Calculated properties

LiPd (P-6m2), r2SCAN structure by r²SCAN + SOC + Boltzmann transport with a constant mean free path (remark: the same calculation in r2SCAN missed its lab check; so anisotropic that a polycrystal's value can lie far from the mean) -> Hall carrier density at 295 K from the absolute value of the average Hall coefficient 3.55 ×10²² cm⁻³, Hall mobility per nm of mean free path at 295 K 1.47 cm²/Vs
Mg3Co2Ga7 (C2/c), r2SCAN structure, axes a < c < b by r²SCAN + SOC + Boltzmann transport with a constant mean free path (remark: the same calculation in r2SCAN missed its lab check; so anisotropic that a polycrystal's value can lie far from the mean) -> Hall carrier density at 295 K from the absolute value of the average Hall coefficient 5.84 ×10²² cm⁻³, Hall mobility per nm of mean free path at 295 K 0.511 cm²/Vs
Hf2Pd (#139), cell and coordinates from the r²SCAN meta-GGA by LAK + Boltzmann transport with a constant mean free path (remark: the same calculation in r2SCAN missed its lab check) -> Hall carrier density at 295 K from the absolute value of the average Hall coefficient 4.45 ×10²² cm⁻³, Hall mobility per nm of mean free path at 295 K 1.16 cm²/Vs
ThCr2Si2-type Ir2LaSi2, cell and coordinates from the r²SCAN meta-GGA by HSE06 + Boltzmann transport with a constant mean free path (remark: the same calculation in r2SCAN missed its lab check; so anisotropic that a polycrystal's value can lie far from the mean) -> Hall carrier density at 295 K from the absolute value of the average Hall coefficient 2.04 ×10²² cm⁻³, Hall mobility per nm of mean free path at 295 K 1.63 cm²/Vs